Calculated properties

[r²SCAN] Bi5S8 (F-43m, no. 216), neutral Bi interstitial (Bi_i), supercell of 26 atoms: maximum host-atom displacement = 2.410 angstrom
[r²SCAN] CoIrO6Pb (P312, no. 149), neutral interstitial F (F_i), supercell of 27 atoms: maximum host-atom displacement = 0.193 angstrom
[r²SCAN] Sc4AuSe3 (P2/c), neutral H interstitial, 32-atom cell: maximum host-atom displacement = 0.142 angstrom
[r²SCAN] Pd5AuAs (P4/mmm), neutral Pd vacancy (11-fold site), 28-atom cell: maximum host-atom displacement = 0.055 angstrom
[r²SCAN] Al6TiW (C2/m, no. 12), neutral interstitial N (N_i), supercell of 24 atoms: maximum host-atom displacement = 0.086 angstrom
[r²SCAN] Ti3SiN2 (P63/mmc), neutral O interstitial, 48-atom cell: maximum host-atom displacement = 0.154 angstrom
[r²SCAN] Ag6Cu (R-3m, no. 166), neutral Cu interstitial (Cu_i), supercell of 28 atoms: maximum host-atom displacement = 1.956 angstrom
[HSE06] BiCdCl6K (P312, no. 149), neutral interstitial F (F_i), supercell of 27 atoms: maximum host-atom displacement = 2.803 angstrom